Simulation summary

With ωB97M-V//r2SCAN+rVV10, we obtain for the reaction Al* + F* + H(Me2amd)(g) → Al(Me2amd)* + HF(g) (Me2amd = N,N'-dimethylacetamidinate) at a top Al atom (originally bonded to 5 F) on alpha-AlF₃(112̄0) (1.39 nm² surface cell) (remark: not checked against measurements) a ligand uptake energy (negative = exothermic) of -0.96 eV.

With HSE06, we obtain for O vacancy decorated with 2 H atoms near the amorphous HfO₂/amorphous In₃GaZn₂O₈ interface (z = 0.0 Å into amorphous HfO₂, with z = 0 at interface 2) (remark: one site in one model) a total spin magnetization in charge state +2 of 0.00 μ_B.

With LDA on r2SCAN+rVV10 geometries, we obtain for a free-standing (110) film of 8 cation layers cut from polar orthorhombic (Pca21) HfO2 (polar axis c, with 1 × (O replaced by 2 F) on each face per 36 Å² cell) (remark: not checked against measurements) a surface energy σ (mean of both faces, relative to the crystal and free HF and H2O at 0 K) of 0.51 J/m2, an energy with respect to the bulk monoclinic (P21/c) phase and isolated HF and H₂O molecules at 0 K of 192.3 meV per cation, a parent bulk phase energy with the monoclinic (P21/c) bulk set to zero of 48.6 meV per cation, an E(products) − E(reactants) per O replaced by 2 F when the clean slab reacts with HF and liberates H₂O of -3.116 eV and an absolute value of the vacuum-level discontinuity across the film of 0.01 eV.

With rev-vdW-DF2, we obtain for surface decomposition of SiH₂CH₃* to SiHCH₃* + H* on the Si termination of CoSi₂(111) (remark: not checked against measurements) an energy of reaction with all species adsorbed separately of -0.38 eV.

With r2SCAN+rVV10//rev-vdW-DF2, we obtain for NH2 adsorbed on Ru(0001) precovered with 1.3 PhEt per nm² (1.59 nm² cell, PhEt: ethylbenzene) (remark: the same calculation in rev-vdW-DF2 missed its lab check on clean surfaces; the clean surface's cell may differ in width) an adsorption energy difference from the bare surface (positive if weaker) of 0.19 eV.

Calculations on the reaction COOH* → CO* + OH* on Al-terminated θ-CuAl2(001) with r2SCAN+rVV10//rev-vdW-DF2 (remark: not checked against measurements) yield an energy of reaction with all species adsorbed separately of -0.81 eV.

With HSE06 on r2SCAN geometries, we obtain for an In atom (bonded to 5 O; 2.97 Å from the defect) at interstitial H (charge -1; as H on metal; nearest metals In at 1.8 Å, Ga at 2.3 Å, Ga at 2.9 Å, In at 3.0 Å and Ga at 3.2 Å) in amorphous oxide of In and Ga in the atomic ratio 1:1 (remark: such values missed their lab check, which had only other elements; a learned potential made the glass; usually not the lowest form at this charge) a ¹¹⁵In nuclear quadrupole coupling constant (C_Q) of -230 MHz.

With a collision-limit estimate on CCSD(T)//PBE0-D3(BJ), we obtain for the gas-phase reaction TiI3 → TiI2 + I (remark: not checked against measurements) a common logarithm of an upper bound on the high-pressure-limit rate constant in s⁻¹ at 200 °C of -15.4, a common logarithm of an upper bound on the high-pressure-limit rate constant in s⁻¹ at 300 °C of -9.8 and a common logarithm of an upper bound on the high-pressure-limit rate constant in s⁻¹ at 400 °C of -5.9.

Calculations on gaseous Hf(OMe)4(NHMe2) (name: (dimethylamine)tetramethoxohafnium) with ωB97M-V//ωB97X-D3(BJ) (remark: not checked against measurements) yield a vertical ionization energy of 9.26 eV.

Calculations on Hf-doped SnO₂ (P42/mnm, 6.25% of Sn sites substituted, 1.7×10²¹ cm⁻³) (periodically repeated neutral dopants, lattice constants fixed at the undoped r2SCAN values, no SOC) with HSE06 on r2SCAN geometries (remark: not checked against measurements) yield a number of free carriers per dopant atom in the host bands of 0.00, a theoretical host Eg without dopants of 2.827 eV and a theoretical gap between occupied and unoccupied bands of the doped supercell at the sampled k-points of 3.060 eV.

With r2SCAN+rVV10, we obtain for wurtzite Al₀.₇₅Sc₀.₂₅N with 2.08% of the anions replaced by As (0 GPa, Al₃₆Sc₁₂N₄₇As quasirandom supercell, single configuration) an ECN(As) of 4.1 and a mean bond distance of As to its bonded neighbours of 2.370 Å.

Calculations on the gas-phase reaction AuCl(PMe3) → AuCl + PMe3 with PBE0-D3(BJ) (remark: this method missed its lab check) yield a reaction enthalpy for bond cleavage at 298 K of 300.0 kJ mol⁻¹ and a reaction entropy at 298 K and 1 bar of 158 J/(mol K).

With ωB97M-V/C-PCM//B3LYP-D4, we obtain for Si–Si bond hydrolysis by liquid water at the (100)-like Si(OH)F-Si edge site of the H-terminated Si10 cage cluster (3 additional explicit water molecules, pure water, direct pathway without an adduct) (remark: this method missed its lab check) a free energy of the pre-reaction complex with respect to the isolated reactants at 25 °C of 12.2 kJ mol⁻¹, a Gibbs energy of the first transition state relative to the separated reactants (Si-O forms, Si-Si breaks and 2 H transfers, 25 °C) of 86.9 kJ/mol, a G(intermediate) − G(separated reactants) at 25 °C (bond broken, new group on the center) of 62.5 kJ mol⁻¹, a G(TS2, 2 H transfers) − G(separated reactants) at 25 °C of 64.3 kJ mol⁻¹ and a Gibbs free energy change from the separated reactants to the product complex at 25 °C of -81.6 kJ mol⁻¹.

With RPBE//rev-vdW-DF2, we obtain for Ta(CH₃)₂ adsorbed on the (101̄2) facet of TaSi₂ with Si as the terminating layer (remark: the same calculation in rev-vdW-DF2 missed its lab check) an energy of formation from Ta(s), CH₄(g) and H₂(g) of 1.54 eV.

With r2SCAN+rVV10, we obtain for the ligand transfer F* + HI → I* + HF, which hands I to a top In atom (originally bonded to 3 O and 3 F) on fluorinated (111) facet of bixbyite In₂O₃ carrying 3.4 F per square nanometre (1.78 nm² surface cell) a qTS(In) of the reacting atom (Bader) of 1.92 e, a qTS(F) of the reacting atom (Bader) of -0.76 e, a qTS(H) of the reacting atom (Bader) of 0.30 e and a qTS(I) of the reacting atom (Bader) of -0.21 e.

Calculations on N₂O adsorbed on hydroxylated bixbyite Y₂O₃(111) with 3.1 × 10¹⁴ bridging OH per cm² (non-dissociative adsorption, θ = 0.52 nm⁻²) with r2SCAN+rVV10 yield an E_def(surface) of 0.02 eV, a molecular deformation energy on adsorption of 0.00 eV, an adsorbate-surface interaction energy E_int at the adsorbed geometry of -0.41 eV, a non-local van der Waals contribution to the adsorption energy of -0.18 eV, a ZPE change on adsorption of 0.02 eV and a top harmonic vibrational wavenumber of the adsorbate of 2338 cm⁻¹.